DFT results

With HSE06 on r²SCAN geometries, we obtain for a Ga atom (bonded to 4 O at 1.83 to 1.88 Å) in underdense amorphous InGaZnO4 of density 5.53 g/cm³ (defect-free, quenched sample 5) (remark: such values missed their lab check; a learned potential made the glass) a C_Q(⁷¹Ga) of 14.1 MHz.